Calculated properties

Formula, Space group, Functional, Remark, Result
VPd9Al2, P4/mmm, r2SCAN meta-GGA, -, zz component of the V electric-field-gradient tensor in its principal axis system 1.43 ×10²¹ V/m²; V-site field-gradient asymmetry parameter 0.00; V quadrupolar coupling magnitude 1.80 MHz; highest ν_NQR(V) 0.387 MHz; zz component of the Al electric-field-gradient tensor in its principal axis system 0.05 ×10²¹ V/m²; Al-site field-gradient asymmetry parameter 0.00
monoclinic Rb2Bi2NpS6, #12, r2SCAN+rVV10, -, zz component of the Rb electric-field-gradient tensor in its principal axis system -4.87 ×10²¹ V/m²; Rb-site field-gradient asymmetry parameter 0.25; Rb quadrupolar coupling magnitude 15.7 MHz; highest ν_NQR(Rb) 7.94 MHz; zz component of the Bi electric-field-gradient tensor in its principal axis system -4.12 ×10²¹ V/m²; Bi-site field-gradient asymmetry parameter 0.97
rhombohedral K3SnBr6, #148, r2SCAN+rVV10, -, 3p-projected electron count per K site in the occupied bands 6.0; K 3p-band center vs. VBM (occupied states) -13.15 eV; 5s-projected electron count per Sn site in the occupied bands 1.6; Sn 5s-band center vs. VBM (occupied states) -6.20 eV; 5p-projected electron count per Sn site in the occupied bands 1.7; 4p-projected electron count per Br site in the occupied bands 5.6
orthorhombic Fe2MnGa, #71, r2SCAN meta-GGA, -, zz component of the Ga electric-field-gradient tensor in its principal axis system 1.50 ×10²¹ V/m²; Ga-site field-gradient asymmetry parameter 0.73; Ga quadrupolar coupling magnitude 6.22 MHz; highest ν_NQR(Ga) 3.37 MHz
trigonal Zr3InCN, #164, r2SCAN meta-GGA, "metallic, and in good metals electrons carry most of the heat", bulk-to-shear modulus ratio 1.62; longitudinal wave velocity 6.30 km/s; transverse elastic wave velocity vt 3.67 km/s; Debye-averaged speed of sound 4.07 km/s; ΘD 480 K; κ_min 1.2 W/m-K
BaLaCoO4, Cm, HSE06 hybrid DFT, -, magnitude of the largest Co magnetic moment within atomic spheres 2.08 μ_B
monoclinic Bi4SeS5, #12, r2SCAN+rVV10 shifted to the HSE06 gap, -, calculated excess of the optical onset over the energy gap 0.22 eV; direct optical absorption onset E_onset at 10 μm⁻¹ 1.56 eV; absorption coefficient at 589 nm from direct transitions 42 per μm; ideal PCE at 0.5 μm absorber thickness (direct transitions only) 26.8 %
monoclinic CsPdS, #12, r2SCAN+rVV10, -, real part of the dielectric function at 633 nm 3.6; ε″(633 nm) 0.47
tetragonal NbNi14Al, #123, r2SCAN meta-GGA, -, "intraband plasma frequency 2.95 eV; Fermi velocity vF (rms) 1.91 ×10⁵ m/s; ρ0 × λ 15.4 ×10⁻¹⁶ Ω m²; smallest principal plasma frequency 2.46 eV; ωp,max 3.17 eV; resistivity–mean free path product along the best axis 14.2 ×10⁻¹⁶ Ω m²"
hexagonal LiMg4Fe2H13, #194, r2SCAN shifted to the HSE06 gap, -, direct optical absorption onset E_onset at 1 μm⁻¹ 4.67 eV; calculated excess of the optical onset over the energy gap 0.40 eV; direct optical absorption onset E_onset at 10 μm⁻¹ 6.49 eV; absorption coefficient at 589 nm from direct transitions 0.00 per μm; ideal PCE at 0.5 μm absorber thickness (direct transitions only) 0.0 %
tetragonal Ba2Ag4GeSb3, #115, r2SCAN+rVV10, -, interband contribution to ε2 at 3 eV 13; interband contribution to ε2 at 5 eV 7.1
orthorhombic Zr2CuZn3, #25, r2SCAN meta-GGA, -, N(EF) 0.71 per eV per atom